Calculated properties

According to PBE, NaWO3 (Pm-3m) has a ΔH$_f$ of -2.18 eV/atom.

According to r²SCAN, VNbO$_4$ (Pc) (biaxial ε$_∥$ = +0.8%, (001) plane) has a D(E) averaged from about 0.4 eV below to about 0.4 eV above E$_F$ of 0.236 states/eV per atom, a near-E$_F$ spin polarization of 90.66 % and a highest spin magnetic moment among all atomic sites of 1.729 μB.

According to LDA, SrCaHf$_2$O$_6$ (P4/mmm) has a calculated bandgap energy of 3.70 eV.

At the GFN1-xTB (tight binding) level, WMoS$_3$Se (P3m1) (biaxial ε$_∥$ = +2%, (0001) plane) shows a reciprocal of the direction-averaged inverse hole effective mass of 0.596 m₀, a total energy per atom referenced to zero strain of 8.702 meV atom⁻¹ and an average in-plane normal stress (+ tensile, − compressive) of 3.799 GPa.

At the PBEsol level, TiPtSi$_2$ (Pmn2$_1$) shows a cell length a of 3.544 Å, a cell length b of 5.459 Å, a lattice constant c of 6.227 Å, a ρ of 8.246 g/cm³ and an avg. NN distance r$_{NN}$ of 2.507 Å.

At the revTPSS level, ScIn$_2$GaO$_6$ (R3) shows a V/N of 11.9 A^3/atom.

At the HSE06@PBE level, ZnSnO$_2$ (P2$_1$/m) shows a calculated direct gap E$_g$,dir of 2.544 eV.

At the PBEsol level, NiIn$_3$ (Pm$\bar{3}$m) shows a V/N of 19.6 A^3/atom.

According to GFN1-xTB (tight binding), Al$_4$SbPAs$_2$ (Pm) (biaxial ε$_∥$ = -1%, (001) plane) has a V/N of 22.1 A^3/atom.

According to PBE, Mg4SiGe3 (Amm2) has a V/N of 19.4 A^3/atom.

At the SevenNet-0 (machine-learned potential) level, Mg2Bi (P6/mmm) (remark: doubtful: it relaxed to a cell whose proportions differ from the given one's by over 8%) shows a V/N of 26.4 A^3/atom.

According to PBEsol, InGa$_5$As$_3$Sb$_3$ (Cm) (shear strain of +6.75% between the [100] and [010] directions) has a calculated bandgap energy of 0.00 eV.

At the PET-OMat-S (machine-learned potential) level, Cu$_2$MnSn (Ama2) (remark: not the ground state) shows an isotropic shear modulus μ (Hill approximation) of 32.15 GPa, a VRH-averaged elastic modulus E of 85.45 GPa, a Hill-averaged Poisson ratio of 0.329, a polycrystalline P-wave velocity of 3.878 km/s, a transverse elastic wave velocity in the polycrystal of 1.958 km/s and an elastic Debye temperature θ$_D$ of 265.6 K.

According to GW (G0W0@PBEsol), C$_5$Si (P3m1) has a calculated bandgap energy of 2.31 eV.

At the LDA level, Al$_4$PAsSb$_2$ (Pm) shows a conduction-band effective mass of 0.29 m₀.

At the AM05 level, B2 CoGa (Pm$\bar{3}$m) (-3.6% strain applied along the [110] axis) (remark: without LO-TO splitting) shows a highest phonon wavenumber at q = 0 (without LO–TO splitting) of 261 cm⁻¹.